Computed values

1. clean nickel (111) surface, ordered monolayer of C6H6O (R-OH → RO* + ½ H2, R = phenyl), 4.81 molecules/nm², 2 per cell: BEEF-vdW on rev-vdW-DF2 geometries (remark: not checked against measurements; uncertain by about 0.2 μB) m_spin(coated FM slab) − m_spin(uncoated FM slab) 0.2 μB per molecule